Simulation summary

a-SiOₓ, x = 1.75, with a single Rh interstitial, charge +2, Fermi level at mid-gap, mean over cells' lowest sites
functional: PBEsol on r²SCAN geometries
remark: not checked against measurements; the glass is a bond-switching model
solution energy with respect to elemental bulk Rh: 6.15 eV
solution energy referenced to the isolated Rh atom: -0.53 eV

vanadium carbide in Fm-3m, #225, one F atom captured by the C monovacancy, F next to 6 V and 12 C, including the vacancy's formation, F taken from HF with release of H2, removed C referred to the pure element
functional: r²SCAN
remark: not checked against measurements; run without spin, though r2SCAN would give the crystal moments
solution energy without ZPE correction: -0.54 eV
heat of solution with zero-point correction: -0.60 eV

Ir_i in amorphous ZrSiO4, charge +3, Fermi level at mid-gap, mean over cells' lowest sites
functional: r²SCAN+rVV10 on r²SCAN geometries
remark: not checked against measurements; a learned potential made the glass
solution energy with respect to elemental bulk Ir: 4.06 eV
solution energy referenced to the isolated Ir atom: -3.51 eV

titanium disilicide in Cmcm, #63, Co atom occupying a Ti lattice site, rich limits set by the pure elements or spontaneous vacancies, ignoring other compounds
functional: RPBE on r²SCAN geometries
remark: not checked against measurements
defect formation energy of dissolved Co, Ti-rich chemical potentials, bulk Co reference: 2.02 eV
defect formation energy of dissolved Co, Si-rich chemical potentials, bulk Co reference: 0.64 eV